compound & space group & case & method & δ$_{IS}$(⁵⁷Fe) [mm/s] \\
\hline
triclinic FeIn$_3$Al$_8$Sb$_{12}$ & P1 & element: Fe & r2SCAN+rVV10, calibrated & 0.21 \\